Calculations on promethium at the cadmium position in CdZnS2 in No. 33 with HSE06 (remark: 4f levels left out) yield a (1+/0) level relative to the valence band maximum of 2.65 eV and a (1+/0) level's depth below the conduction band minimum of 0.03 eV.